1. Cs3RbNa2As2 (space group P3m1): r2SCAN volume per atom 39.5 Å3/atom
2. monoclinic Ni5Cu2 (space group #12): HSE06 (remark: doubtful) volume per atom 11.5 Å3/atom
3. orthorhombic IrPTe (space group #61): PET-MAD-S 1.6 (machine-learned potential) volume per atom 19.0 Å3/atom
4. trigonal AsSCl (space group #156): HSE06+D3(BJ) volume per atom 21.6 Å3/atom